Calculated properties

DFT-LDA predicts that zinc-blende TaN (F-43m) (remark: doubtful) has a mean distance to the closest neighbouring atom of 2.023 Å. rVV10 gives a sheet of GeSb2Se2Te2 (-1% uniaxial strain in its plane, at right angles to a shortest lattice vector) a mean distance to the closest neighbouring atom of 2.896 Å, a thickness between the outermost atoms of 11.06 Å, a shortest bond length from Te to its first coordination sphere of 3.006 Å, a largest Te–ligand distance in the first coordination shell of 3.210 Å and an in-plane transverse strain of 0.312 %. DFT (PBEsol) gives hexagonal LiO (P6₃/mmc) (+1% axial strain along [11-20] at fixed cross-section) a mean distance to the closest neighbouring atom of 1.787 Å, a shortest bond length from O to its first coordination sphere of 1.532 Å and a largest O–ligand distance in the first coordination shell of 1.532 Å. DFT (PBE) predicts that CuInS2 (P3m1) (on the lattice of CuInSe2) has a mean distance to the closest neighbouring atom of 2.475 Å and an average S-site bond length (4 nearest neighbors) of 2.578 Å. r2SCAN meta-GGA predicts that orthorhombic CoNiSi₂ (Pmn2₁) (cell parameters taken from PtNiSi₂) has a mean distance to the closest neighbouring atom of 2.341 Å and an average Co-site bond length (10 nearest neighbors) of 2.585 Å. r2SCAN meta-GGA gives orthorhombic Pt₃ZnO₆ (Cmmm) (+1.5% axial strain along [100] at fixed cross-section) a mean distance to the closest neighbouring atom of 2.026 Å, a shortest bond length from O to its first coordination sphere of 1.979 Å and a largest O–ligand distance in the first coordination shell of 2.184 Å. DFT (PBEsol) gives a sheet of VWS2Se2 (+4% uniaxial strain in its plane, at right angles to a shortest lattice vector, other dimensions held) a mean distance to the closest neighbouring atom of 2.407 Å, a thickness between the outermost atoms of 3.094 Å, a shortest bond length from W to its first coordination sphere of 2.393 Å and a largest W–ligand distance in the first coordination shell of 2.543 Å. DFT (PBE) gives La2Zn17 (R-3m) (+2.25% uniaxial strain along [1-100], other dimensions held) a mean distance to the closest neighbouring atom of 2.678 Å, a shortest bond length from La to its first coordination sphere of 3.181 Å and a largest La–ligand distance in the first coordination shell of 3.530 Å. r2SCAN+D3(BJ) gives monoclinic WMo₃S₆Se₂ (Cm) ((100) plane strained biaxially by +4.5%, remaining dimensions unchanged) a mean distance to the closest neighbouring atom of 2.455 Å, a shortest bond length from W to its first coordination sphere of 2.432 Å and a largest W–ligand distance in the first coordination shell of 2.557 Å. DFT (PBE) gives a nanosheet of SnBiInTe₄ (strained +0.75% along both in-plane axes) a mean distance to the closest neighbouring atom of 3.069 Å, a thickness between the outermost atoms of 10.89 Å, a shortest bond length from In to its first coordination sphere of 2.926 Å and a largest In–ligand distance in the first coordination shell of 3.236 Å. DFT (PBEsol) predicts that NbNiCo2 (P4/mmm) (on the lattice of NbRhCo2) has a mean distance to the closest neighbouring atom of 2.596 Å and an average Ni-site bond length (12 nearest neighbors) of 2.603 Å. DFT (PBEsol) predicts that a nanosheet of ordered W₀.₅Mo₀.₅Te₂ (strained -1.5% along both in-plane axes) has a mean distance to the closest neighbouring atom of 2.713 Å, a thickness between the outermost atoms of 4.167 Å, a shortest bond length from Mo to its first coordination sphere of 2.680 Å and a largest Mo–ligand distance in the first coordination shell of 2.797 Å. DFT (PBEsol) predicts that Ga3AlAs4 (Amm2) (+4.5% shear strain between [100] and [010]) has a mean distance to the closest neighbouring atom of 2.462 Å, a shortest bond length from As to its first coordination sphere of 2.458 Å and a largest As–ligand distance in the first coordination shell of 2.466 Å. DFT (PBEsol) predicts that orthorhombic In₂Al₂PAs₃ (Pmm2) (cell parameters taken from In₂Al₂PSb₃) has a mean distance to the closest neighbouring atom of 2.614 Å and an average As-site bond length (4 nearest neighbors) of 2.691 Å. DFT (PBE) gives full-Heusler MnCo₂Si (cell parameters taken from MnCo₂Ge) a mean distance to the closest neighbouring atom of 2.482 Å and an average Si-site bond length (8 nearest neighbors) of 2.482 Å. DFT (PBEsol) predicts that orthorhombic Ga₂Al₂SbAs₃ (Fmm2) (under +3.6% shear between [001] and [010]) has a mean distance to the closest neighbouring atom of 2.478 Å, a shortest bond length from Al to its first coordination sphere of 2.458 Å and a largest Al–ligand distance in the first coordination shell of 2.624 Å. DFT-LDA predicts that tetragonal Sr₂TiSnO₆ (P4mm) ((001) plane strained biaxially by +2.25%, remaining dimensions unchanged) has a mean distance to the closest neighbouring atom of 2.097 Å, a shortest bond length from Sn to its first coordination sphere of 1.978 Å and a largest Sn–ligand distance in the first coordination shell of 2.056 Å. rVV10 gives PbSiP2 (R3m) (on the lattice of PbSiAs2) a mean distance to the closest neighbouring atom of 2.411 Å and a first-shell ⟨d⟩ at the P site of 2.407 Å. DFT (PBE) gives monoclinic ordered Mg₀.₄Zn₀.₆O (C2/m) (under +1.5% shear between [010] and [100]) a mean distance to the closest neighbouring atom of 2.127 Å, a shortest bond length from Zn to its first coordination sphere of 2.139 Å and a largest Zn–ligand distance in the first coordination shell of 2.203 Å. r2SCAN meta-GGA predicts that orthorhombic ZrTa₃Si₄ (Pmmm) (cell parameters taken from NbTa₃Si₄) has a mean distance to the closest neighbouring atom of 2.582 Å and an average Zr-site bond length (12 nearest neighbors) of 2.841 Å. DFT (PBE) predicts that cubic NiAl (P2₁3) (cell parameters taken from NiSi) has a mean distance to the closest neighbouring atom of 2.364 Å and an average Al-site bond length (7 nearest neighbors) of 2.421 Å. DFT (PBE) predicts that trigonal Hg₃S₂Te (P3m1) (cell parameters taken from Cd₃S₂Te) has a mean distance to the closest neighbouring atom of 2.609 Å and an average Hg-site bond length (4 nearest neighbors) of 2.673 Å. r2SCAN meta-GGA gives a nanosheet of In₆Se₅S (strained +2% along both in-plane axes) a mean distance to the closest neighbouring atom of 2.641 Å, a thickness between the outermost atoms of 5.293 Å, a shortest bond length from S to its first coordination sphere of 2.556 Å and a largest S–ligand distance in the first coordination shell of 2.572 Å. DFT (PBEsol) gives Cs2PbSnCl6 (P4/mmm) (+3.6% shear strain between [110] and [001]) a mean distance to the closest neighbouring atom of 2.991 Å, a shortest bond length from Cs to its first coordination sphere of 3.862 Å and a largest Cs–ligand distance in the first coordination shell of 4.025 Å.